First-principles data

r2SCAN+rVV10 predicts that the NaSnBr3(11-23) surface (space group R3c) has a surface energy γ of 0.23 J m-2.